polar orthorhombic (Pca21) HfO2 with La on 12.5% of the cation sites and Ta on 12.5% of the cation sites, cell relaxed to zero stress, single Hf24La4Ta4O64 SQS, lowest-energy polarization inversion path found with no imposed uniformity, 32 f.u. / LDA (remark: not checked against measurements; the polar phase is strongly distorted; the saddle is unconfirmed) / switching barrier: 11.7 meV per formula unit
In-doped wurtzite AlN with In on 33.3% of cation sites, (0001) film, εxx = εyy = -3%, single SQS cell (Al32In16N48), lowest unconstrained switching pathway found, 48 f.u. switched / LDA (remark: not checked against measurements) / switching barrier: 105.4 meV per formula unit
polar orthorhombic (Pca21) ZrO2 with Ge on 6.25% of the cation sites, (001) thin film, in-plane biaxial strain 0%, one Zr30Ge2O64 quasirandom supercell, homogeneous ferroelectric switching along the polar/spacer layer-exchange path / PBEsol (remark: not checked against measurements) / switching barrier: 17.6 meV per formula unit / energy of the reversed state relative to the start, with the dopants left in place: 0.0 meV per formula unit / spontaneous polarization (half the charge switched along c): 44.5 μC/cm²
wurtzite GaN alloyed with Be at 2.08% of the metal sites and O at 2.08% of the non-metal sites, stress-free, single Ga47BeN47O special quasirandom structure, collective polarization reversal through the hexagonal-BN-like intermediate / PBEsol (remark: not checked against measurements) / switching barrier: 455.2 meV per formula unit / energy of the reversed state relative to the start, with the dopants left in place: 0.0 meV per formula unit / spontaneous polarization (half the charge switched along c): 133.4 μC/cm²
Cr-doped wurtzite AlN with Cr on 25% of cation sites, stress-free, single Al36Cr12N48 special quasirandom structure, collective polarization reversal through the hexagonal-BN-like intermediate / PBEsol (remark: not checked against measurements; a structure has almost no gap, so the k-mesh may be too coarse; an electronic state is unsure) / switching barrier: 73.3 meV per formula unit / energy of the reversed state relative to the start, with the dopants left in place: 2.5 meV per formula unit
polar orthorhombic (Pca21) ZrO2 with Y on 6.25% of the cation sites and compensating vacancies on 1.56% of the O sites, cell relaxed to zero stress, single Zr30Y2O63 SQS, lowest-energy polarization inversion path found with no imposed uniformity, 32 f.u. / PBEsol (remark: not checked against measurements) / switching barrier: 26.8 meV per formula unit
polar orthorhombic (Pca21) ZrO2 with Ca on 3.12% of the cation sites and compensating vacancies on 1.56% of the O sites, (001) film, εxx = εyy = 0%, single SQS cell (Zr31CaO63), lowest unconstrained switching pathway found, 32 f.u. switched / PBEsol (remark: not checked against measurements) / switching barrier: 28.2 meV per formula unit
polar orthorhombic (Pca21) ZrO2 with Lu on 6.25% of the cation sites and Nb on 6.25% of the cation sites, stress-free, one Zr28Lu2Nb2O64 SQS, homogeneous ferroelectric reversal along the tetragonal-mediated path / HSE06 on r2SCAN+rVV10 geometries (remark: not checked against measurements) / switching barrier: 32.4 meV per formula unit
aluminum- and titanium-doped Pca2_1 HfO2 with the two dopants on 12.5% and 6.25% of the cation sites respectively and 3.12% of the O sites vacant for charge compensation, stress-free, one Hf26Al4Ti2O62 SQS, homogeneous ferroelectric reversal along the tetragonal-mediated path / PBEsol (remark: not checked against measurements; the polar phase is strongly distorted; includes an atom's hop to another site; the tetragonal structure is distorted) / switching barrier: 22.2 meV per formula unit / energy of the reversed state relative to the start, with the dopants left in place: 3.9 meV per formula unit / spontaneous polarization (half the charge switched along c): 33.3 μC/cm²
wurtzite AlN co-doped with Zn (8.33% of cation sites) and Si (8.33% of cation sites), (0001)-oriented film at -2% epitaxial strain, biaxial, one Al40Zn4Si4N48 special quasirandom structure, uniform switching through the hexagonal layered (h-BN-type) phase / LDA (remark: not checked against measurements) / switching barrier: 586.3 meV per formula unit / energy of the reversed state relative to the start, with the dopants left in place: 0.7 meV per formula unit / spontaneous polarization (half the charge switched along c): 147.9 μC/cm²
Gd-doped wurtzite GaN with Gd on 25% of cation sites, cell relaxed to zero stress, single Ga36Gd12N48 SQS, lowest-energy polarization inversion path found with no imposed uniformity, 48 f.u. / r2SCAN (remark: not checked against measurements) / switching barrier: 81.5 meV per formula unit
wurtzite GaN co-doped with Sr (25% of cation sites) and Sn (25% of cation sites), stress-free, single Ga24Sr12Sn12N48 special quasirandom structure, collective polarization reversal through the hexagonal-BN-like intermediate / HSE06 on r2SCAN+rVV10 geometries (remark: not checked against measurements; a structure has almost no gap, so the k-mesh may be too coarse; an electronic state is unsure) / switching barrier: 289.4 meV per formula unit
wurtzite GaN with Y on 4.17% of the cation sites, stress-free, one quasi-random Ga46Y2N48 cell, lowest unconstrained path found for polarization reversal in 48 formula units / LDA (remark: not checked against measurements) / switching barrier: 113.4 meV per formula unit
wurtzite GaN with Sc on 16.7% of the cation sites, (0001) film at 0% biaxial strain, one quasi-random Ga40Sc8N48 cell, lowest unconstrained path found for polarization reversal in 48 formula units / PBEsol (remark: not checked against measurements) / switching barrier: 97.5 meV per formula unit
B-doped wurtzite GaN with B on 4.17% of cation sites, (0001)-oriented film at 0% epitaxial strain, biaxial, one Ga46B2N48 special quasirandom structure, uniform switching through the hexagonal layered (h-BN-type) phase / PBEsol (remark: not checked against measurements) / switching barrier: 517.1 meV per formula unit / energy of the reversed state relative to the start, with the dopants left in place: 0.0 meV per formula unit
polar orthorhombic (Pca21) HfO2 with Fe on 12.5% of the cation sites and compensating vacancies on 3.12% of the O sites, σ = 0, Hf28Fe4O62 SQS (one configuration), homogeneous P reversal through Pbcm, O anions traversing the metal planes / r2SCAN (remark: not checked against measurements; includes an atom's hop to another site) / switching barrier: 152.2 meV per formula unit / energy of the reversed state relative to the start, with the dopants left in place: 20.7 meV per formula unit / spontaneous polarization (half the charge switched along c): 74.0 μC/cm²
wurtzite AlN co-doped with Mg (25% of cation sites) and Ta (12.5% of cation sites), (0001)-oriented film at +2% epitaxial strain, biaxial, one Al30Mg12Ta6N48 special quasirandom structure, uniform switching through the hexagonal layered (h-BN-type) phase / PBEsol (remark: not checked against measurements) / switching barrier: 78.1 meV per formula unit / energy of the reversed state relative to the start, with the dopants left in place: -0.8 meV per formula unit / spontaneous polarization (half the charge switched along c): 107.7 μC/cm²
polar orthorhombic (Pca21) HfO2 with Ca on 3.12% of the cation sites and compensating vacancies on 1.56% of the O sites, (111) film, εxx = εyy = +1%, single SQS cell (Hf31CaO63), lowest unconstrained switching pathway found, 32 f.u. switched / r2SCAN+rVV10 (remark: not checked against measurements) / switching barrier: 53.8 meV per formula unit
ZrO2:Si (polar orthorhombic, Pca2_1) with Si on 3.12% of cation sites and 3.12% of O sites vacant, the vacancies uncompensated, σ = 0, Zr31SiO62 SQS (one configuration), homogeneous P reversal through Pbcm, O anions traversing the metal planes / r2SCAN+rVV10 (remark: not checked against measurements) / switching barrier: 127.3 meV per formula unit / energy of the reversed state relative to the start, with the dopants left in place: 17.0 meV per formula unit / spontaneous polarization (half the charge switched along c): 70.6 μC/cm²
Cd-doped wurtzite ZnO with Cd on 33.3% of cation sites, cell relaxed to zero stress, single Zn32Cd16O48 SQS, lowest-energy polarization inversion path found with no imposed uniformity, 48 f.u. / r2SCAN (remark: not checked against measurements) / switching barrier: 52.1 meV per formula unit
polar orthorhombic (Pca21) Hf0.5Zr0.5O2 with Mg on 3.12% of the cation sites and compensating vacancies on 1.56% of the O sites, film orientation (111), biaxial strain -3%, one Zr16Hf15MgO63 SQS, switching path: uniform, via Pbcm, oxygen through the cation planes / r2SCAN+rVV10 (remark: not checked against measurements) / switching barrier: 120.9 meV per formula unit / energy of the reversed state relative to the start, with the dopants left in place: 1.5 meV per formula unit / spontaneous polarization (half the charge switched along c): 66.2 μC/cm² / spontaneous polarization (normal to the film): 40.0 μC/cm²
Sc-doped wurtzite AlN with Sc on 8.33% of cation sites, (0001) film, εxx = εyy = -1%, single SQS cell (Al44Sc4N48), lowest unconstrained switching pathway found, 48 f.u. switched / PBEsol (remark: not checked against measurements) / switching barrier: 84.5 meV per formula unit
wurtzite Al0.75Sc0.25N with Ca on 6.25% of the cation sites and compensating vacancies on 2.08% of the N sites, stress-free, one quasi-random Al33Sc12Ca3N47 cell, uniform polarization reversal through the layered hexagonal structure / HSE06 on r2SCAN+rVV10 geometries (remark: not checked against measurements) / switching barrier: 86.8 meV per formula unit
polar orthorhombic (Pca21) HfO2 with Lu on 6.25% of the cation sites and Nb on 6.25% of the cation sites, cell relaxed to zero stress, single Hf28Lu2Nb2O64 SQS, lowest-energy polarization inversion path found with no imposed uniformity, 32 f.u. / r2SCAN+rVV10 (remark: not checked against measurements) / switching barrier: 57.6 meV per formula unit